First-principles data

formula & space group & case & method & remark & result \\
\hline
alpha-alane & - & at p = 15 GPa & GGA-PBEsol & without LO-TO splitting & top optical phonon 2034 cm-1 \\
orthorhombic LaPdZn intermetallic & Pnma & [001] axis strained uniaxially by -2% & HSE & - & computed band gap 0.00 eV \\